bare Mo(110), reaction Hf(NMe2)4 → C8H23HfN4* + H* (by C-H scission; Hf(NMe2)4 = tetrakis(dimethylamido)hafnium) at a full inhibitor layer of bis(dimethylamino)dimethylsilane (bound by SiMe2(NMe2)2 → SiC6H17N2* + ½ H2; 2.0 per nm²), less one molecule per cell,, 1.54 nm² cell
functional: r2SCAN+rVV10
remark: an unconfirmed saddle; the inhibitors move aside, over an unknown barrier
reacting C-H distance at the transition state: 1.50 Å
reacting H-Mo distance at the transition state: 1.82 Å
reacting C-Mo distance at the transition state: 2.47 Å

bare Co(0001), reaction Ru(EtCp)2 → C14H17Ru* + H* (by C-H scission; Ru(EtCp)2 = bis(ethylcyclopentadienyl)ruthenium) at a full inhibitor layer of (dimethylamino)trimethylsilane (bound by SiMe3(NMe2) → SiC5H14N* + ½ H2; 2.0 per nm²), 1.47 nm² cell
functional: r2SCAN+rVV10
remark: the inhibitors move aside, over an unknown barrier
reacting C-H distance at the transition state: 1.63 Å
reacting H-Co distance at the transition state: 1.52 Å
reacting C-Co distance at the transition state: 1.96 Å

clean W(110), reaction Hf(NMe2)4 → C8H23HfN4* + H* (by C-H scission; Hf(NMe2)4 = tetrakis(dimethylamido)hafnium) at a full inhibitor layer of 1,3-diisopropylimidazol-2-ylidene (bound by IiPr → C9H15N2* + ½ H2; 1.3 per nm²), less one molecule per cell,, 1.48 nm² surface unit cell
functional: r2SCAN+rVV10
remark: an unconfirmed saddle
reacting C-H distance at the transition state: 1.45 Å
reacting H-W distance at the transition state: 1.82 Å
reacting C-W distance at the transition state: 2.42 Å

clean Cu(111), reaction Zr(NMe2)4 → C8H23N4Zr* + H* (by C-H scission; Zr(NMe2)4 = tetrakis(dimethylamido)zirconium) at a full inhibitor layer of acetic acid (bound by AcOH → C2H3O2* + ½ H2; 6.7 per nm²), less one molecule per cell,, 1.48 nm² surface unit cell
functional: r2SCAN+rVV10
remark: an unconfirmed saddle; the inhibitors move aside, over an unknown barrier
reacting C-H distance at the transition state: 1.67 Å
reacting H-Cu distance at the transition state: 2.83 Å
reacting C-Cu distance at the transition state: 4.13 Å

clean Ru(0001), reaction Hf(MeCp)2Me(OMe) → C14H19HfO* + H* (by C-H scission; Hf(MeCp)2Me(OMe) = methoxo(methyl)bis(methylcyclopentadienyl)hafnium) at a full inhibitor layer of acetylacetone (enol) (bound by Hacac → C5H7O2* + ½ H2; 2.5 per nm²), less one molecule per cell,, 1.57 nm² surface unit cell
functional: r2SCAN+rVV10
reacting C-H distance at the transition state: 1.60 Å
reacting H-Ru distance at the transition state: 1.62 Å
reacting C-Ru distance at the transition state: 2.11 Å

bare C54-TiSi2(001), reaction Hf(NMe2)4 → C8H23HfN4* + H* (by C-H scission; Hf(NMe2)4 = tetrakis(dimethylamido)hafnium) at a full inhibitor layer of bis(dimethylamino)dimethylsilane (bound by SiMe2(NMe2)2 → SiC4H12N* + C2H6N*; 1.3 per nm²), 1.57 nm² cell
functional: r2SCAN+rVV10
remark: the slab has a lower form
reacting C-H distance at the transition state: 1.88 Å
reacting H-Si distance at the transition state: 1.69 Å
reacting C-Si distance at the transition state: 2.86 Å

TiN(100) (clean surface), reaction Mo(PhEt)2 → C16H19Mo* + H* (by C-H scission, on the surface's metal atoms; Mo(PhEt)2 = bis(ethylbenzene)molybdenum) at a full inhibitor layer of pyridine (bound by pyridine → C5H4N* + ½ H2; 4.5 per nm²), less one molecule per cell,, 1.78 nm² surface unit cell
functional: r2SCAN+rVV10
remark: an unconfirmed saddle
reacting C-H distance at the transition state: 1.60 Å
reacting H-Ti distance at the transition state: 2.38 Å
reacting C-Ti distance at the transition state: 2.41 Å